Calculated properties

compound  space group  theory  B0 [GPa]
Ga₄BiAs₂Sb  Pmm2, orthorhombic  PET-OMat-S (machine-learned potential)  46